Simulation summary

Q: What does TASK give for an O vacancy near the interface of amorphous La2O3 on amorphous SiO2 (4.6 Å into the amorphous SiO2 from interface 2, at a site bonded to 2 Si) (remark: one site in one model; the defect moves or rebonds away from this site; not converged with the cell's size; an unsure charge correction; the same calculation in HSE06 missed its lab check)?
A: The +2/0 trap level above the valence band edge of amorphous La2O3 is 2.75 eV.